Crystal	Space group	Functional	Result
hexagonal IrRh₂Sn₃Y₃	P6̄2m	r²SCAN	nearest neighbours (Ir–Sn) 2.76 Å; nearest neighbours (Rh–Sn) 2.79 Å; nearest neighbours (Y–Ir) 3.00 Å
tetragonal Bi₂FO₄Y	P4/mmm	r²SCAN	nearest neighbours (Bi–O) 2.21 Å; nearest neighbours (Y–O) 2.36 Å; nearest neighbours (Bi–F) 3.21 Å
orthorhombic Ir₆Ti₅Zn	Immm	r²SCAN	nearest neighbours (Ti–Ir) 2.65 Å; nearest neighbours (Ir–Zn) 2.67 Å
triclinic BaCuO₅Ru	P1̄	r²SCAN	nearest neighbours (Cu–O) 1.84 Å; nearest neighbours (Ru–O) 1.86 Å; nearest neighbours (Ba–O) 2.66 Å
trigonal CuRh₃Zr₂	P3̄m1	r²SCAN	nearest neighbours (Zr–Rh) 2.66 Å; nearest neighbours (Rh–Cu) 2.71 Å
orthorhombic Ag₅BaIn₇	Imm2	r²SCAN	nearest neighbours (Ag–In) 2.88 Å; nearest neighbours (Ag–Ag) 2.91 Å; nearest neighbours (In–In) 3.00 Å; nearest neighbours (Ba–In) 3.48 Å
triclinic C₃₂H₂₈Cl₂CuN₄O₂	P1̄	r2SCAN+rVV10	nearest neighbours (H–C) 1.08 Å; nearest neighbours (C–O) 1.22 Å; nearest neighbours (N–C) 1.28 Å; nearest neighbours (C–C) 1.38 Å; nearest neighbours (N–Cu) 2.01 Å; nearest neighbours (Cu–Cl) 2.29 Å
YPt2Au3	Imm2	r²SCAN	nearest neighbours (Au–Au) 2.69 Å; nearest neighbours (Pt–Au) 2.69 Å; nearest neighbours (Y–Pt) 3.09 Å
orthorhombic Ca₃O₈Ta₂	Cmce	r²SCAN	nearest neighbours (Ta–O) 1.84 Å; nearest neighbours (Ca–O) 2.27 Å
orthorhombic Ag₂Au₅Sb	Cmmm	r²SCAN	nearest neighbours (Ag–Au) 2.89 Å; nearest neighbours (Au–Sb) 2.89 Å
CsBe2Br5	C2	r2SCAN+rVV10	nearest neighbours (Be–Br) 2.11 Å; nearest neighbours (Cs–Br) 3.68 Å
monoclinic Ca₃Ge₄Ni₂	C2/m	r²SCAN	nearest neighbours (Ni–Ge) 2.27 Å; nearest neighbours (Ca–Ge) 3.14 Å
rhombohedral Cu₃F₁₂Rb₂Zn	R3̄m	r²SCAN	nearest neighbours (Cu–F) 1.88 Å; nearest neighbours (Zn–F) 2.01 Å; nearest neighbours (Rb–F) 3.03 Å
orthorhombic I₇Na₂RbSn₂	Imm2	r2SCAN+rVV10	nearest neighbours (Sn–I) 3.02 Å; nearest neighbours (Na–I) 3.14 Å; nearest neighbours (Rb–I) 4.01 Å
trigonal CHfSnTa	P3̄m1	r²SCAN	nearest neighbours (Ta–C) 2.20 Å; nearest neighbours (Hf–C) 2.27 Å; nearest neighbours (Ta–Sn) 2.96 Å
orthorhombic GeNi₃	Pmmn	r²SCAN	nearest neighbours (Ni–Ge) 2.46 Å; nearest neighbours (Ni–Ni) 2.47 Å